{"compound": "CuMoO3", "space_group": "C2/c, no. 15", "method": "r2SCAN+U", "volume [Å³/atom]": 10.8}
{"compound": "CsMg(BF4)3", "space_group": "R-3, no. 148", "method": "G₀W₀@r2SCAN, before the exciton", "calculated band gap by G0W0, before the exciton [eV]": 13.67}
{"compound": "CrFe3As3", "space_group": "C2/m, no. 12", "method": "r2SCAN+rVV10", "volume [Å³/atom]": 15.1}
{"compound": "Ba5Ti8ReO23", "space_group": "P1", "method": "r2SCAN+U", "largest atomic moment [μB]": 1.20, "magnetisation [T]": 0.00, "lead of parallel spins over the best other order [meV per magnetic atom]": -128}
{"compound": "ZnZrWO6", "space_group": "Pbcn, no. 60", "method": "r2SCANh", "energy of formation [eV/atom]": -2.64}
{"compound": "MgFeCu2", "space_group": "I-4m2, no. 119", "method": "r²SCAN", "volume [Å³/atom]": 13.3}
{"compound": "Sr4Ni2O7", "space_group": "Cmce, no. 64", "method": "r2SCAN+U", "bulk modulus [GPa]": 109}
{"compound": "Sn2MoO4", "space_group": "P42/m, no. 84", "method": "r2SCAN+rVV10", "net moment [μB/atom]": 0.00}
{"compound": "LiAlH4", "space_group": "P2/c, no. 13", "method": "r²SCAN", "remark": "the crystal is unstable", "energy to give off H2 [eV per molecule]": 0.17}
{"compound": "Zn2Ti2O5", "space_group": "P21/m, no. 11", "method": "r2SCAN+U", "volume [Å³/atom]": 10.8}
{"compound": "Sr3Mo2Al3", "space_group": "P4/nmm", "method": "r²SCAN", "volume [Å³/atom]": 32.3}
{"compound": "ordered Hg0.4Zn0.6Te", "space_group": "P-6m2, no. 187", "method": "r2SCAN+rVV10", "energy of formation [eV/atom]": -0.18}
{"compound": "LiCr2Re2F15", "space_group": "C2/c, no. 15", "method": "r2SCAN+U", "largest atomic moment [μB]": 2.28, "magnetisation [T]": 0.00, "lead of parallel spins over the best other order [meV per magnetic atom]": -19}
{"compound": "MgFeAl2", "space_group": "Cmcm, no. 63", "system": "j: 0.6, double counting: fixed, bands: pbesol, kelvin: 600", "method": "PBEsol+DMFT at 600 K with J = 0.6 eV and a fixed double counting", "magnetic ions' share of the states at the poorer edge of the gap by DMFT, taken as 0 if there is no gap or a wide band sets it [%]": 0.00}
{"compound": "Mg2ZrO4", "space_group": "Pbam, no. 55", "method": "the learned potential PET-MAD, at its own relaxed structure and not DFT's", "volume in a learned potential, at its own relaxed structure [Å³ per atom]": 11.45, "formation energy in a learned potential, at its own relaxed structures [eV per atom]": -3.190, "energy above rivals in a learned potential, at its own relaxed structures [meV per atom]": 126}
{"compound": "SrBS3", "space_group": "P-1, no. 2", "system": "non-spin-polarized", "method": "r²SCAN", "energy of formation [eV/atom]": -1.22}